Computed values

crystal & symmetry & system & theory & remark & result \\
\hline
Rh(CH₂CHCH₂)₂(CH₂CHCH)* fragmentation step giving Rh(CH₂CHCH₂)₂* + CH₂CHCH* on a RhAl(110) slab with an Al/Rh mixed termination & - & - & RPBE//rev-vdW-DF2 & this method puts whole depositions too far uphill & ΔrE for separately adsorbed species -0.38 eV \\
amorphous gallium zinc oxide with an atomic Ga:Zn ratio of 1:2 & - & Zn atom (neighbours O at 1.92, 1.94, 1.97 and 2.17 Å; nearest metal Ga at 2.91 Å; 2.41 Å from the defect) at interstitial H (charge +1; as a hydroxyl; nearest metals Zn at 2.3 Å, Zn at 2.4 Å, Ga at 2.5 Å, Zn at 2.5 Å and Zn at 2.6 Å) & LAK on r2SCAN geometries & such values missed their lab check; a learned potential made the glass & electric quadrupole interaction constant C_Q(⁶⁷Zn) 23.1 MHz; quadrupolar asymmetry 0.32 \\
pristine Mo(110) & - & HfCl4 adsorbed on a full inhibitor layer of butanal (bound by butanal → C4H7O* + ½ H2; 5.9 per nm²), less one molecule per cell,, surface cell area 1.54 nm² & optB88-vdW//r2SCAN+rVV10 & not checked against measurements; the adsorbed precursor has a lower state, perhaps behind a barrier & energy of molecular adsorption, with negative values meaning bound -0.55 eV \\
InGaZnO₄ in a low-density amorphous state at 5.53 g/cm³ & - & Zn atom (bonded to 4 O; 3.37 Å from the defect) at interstitial H (charge +1; as a hydroxyl; nearest metals Zn at 2.3 Å, Ga at 2.4 Å, Zn at 2.8 Å, Zn at 2.9 Å and Zn at 3.1 Å) & LAK on r2SCAN geometries & such values missed their lab check; a learned potential made the glass & electric quadrupole interaction constant C_Q(⁶⁷Zn) 46.7 MHz \\
HfZrO4 & Pc & C on O's site next to interstitial H, polar orthorhombic phase, Hf and Zr in alternate (001) planes, charge +3, at a 3-fold site of O, C1 symmetry, atom: the defect's C, with 1 H, 2 O, 1 Hf and 2 Zr as neighbours & r²SCAN & the structure may be metastable in r2SCAN & ωE (stiffest axis, all other atoms clamped) 1021 cm⁻¹; single-atom vibrational frequency along the axis of intermediate stiffness with all other atoms frozen 816 cm⁻¹; Einstein-oscillator wavenumber ν̃_E for one atom vibrating along its axis of smallest force constant in an otherwise rigid lattice 743 cm⁻¹ \\
gaseous SiS & - & name: silicon monosulfide & binary-encounter-Bethe (BEB) theory on Hartree-Fock orbitals with an ωB97M-V threshold & not checked against measurements & electron energy at the peak of the ionisation cross section 54 eV \\
gaseous HfF4(thf)⁻ & - & doublet, anion of: tetrafluoro(tetrahydrofuran)hafnium & ωB97X-D3(BJ) & the ion is at best metastable & minimum center–ligand bond length r(Hf–F) 1.978 angstrom; maximum centre-to-ligand Hf–F distance 1.993 angstrom; Hf–O interatomic distance 2.553 angstrom; smallest F–Hf–F valence angle 88 °; largest F–Hf–F bond angle 168 °; smallest F–Hf–O bond angle 79 ° \\
RuH2(PF3)3 adsorbed on Ru/Si-terminated CsCl-type RuSi(110) & - & - & optB88-vdW//rev-vdW-DF2 & the same calculation in rev-vdW-DF2 missed its lab check & formation energy ΔEf with respect to solid ruthenium and gaseous HF, PH₃ and H₂ -8.27 eV \\
Si-terminated MoSi₂(101̄1) slab (hexagonal bulk structure) with SiClF adsorbed & - & - & rev-vdW-DF2 & this method missed its lab check; some starts fell apart, so it may be short-lived & formation energy relative to HF(g), SiH₄(g), HCl(g) and H₂(g) -2.92 eV \\
atomic H adsorbed on Si(111), with one OH on each top Si atom & - & coverage of 0.87 nm⁻² & r2SCAN+rVV10 & an idealized termination; a bond of the surface opens & adsorption-induced deformation energy of the surface 1.90 eV; interaction energy between the deformed adsorbate and the deformed surface -3.06 eV; non-local van der Waals contribution to the adsorption energy -0.04 eV; ΔZPE of adsorption 0.21 eV; highest harmonic wavenumber of the adsorbate 2096 cm⁻¹ \\
cubic diamond (carbon) & - & C self-interstitial (Cᵢ), charge -1, spin 1/2, about C2v symmetry, nucleus: C with 4 C at 1.50 to 1.55 Å, 3.53 Å from the atom with the most spin, mean of 4 alike & DD-PBE0 on HSE06 geometries & - & carbon-13 contact hyperfine coupling 12.1 MHz; ¹³C anisotropic hyperfine parameter b (A∥ = a + 2b) 1.23 MHz; Voronoi spin population of the atom 0.009 electrons \\
defective α-AlF₃(011̄2) surface with one AlF₃ added as an ad-unit & - & reaction Al(acac)2* + F* + Sn(acac)2(g) → Al(acac)3* + SnF(acac)(g) at the added Al atom (originally bonded to 5 F), 1.92 nm² supercell & RPBE//r2SCAN+rVV10 & not checked against measurements; a state may be metastable; crowded by its periodic images & reaction energy ΔE for taking up the ligand 1.15 eV \\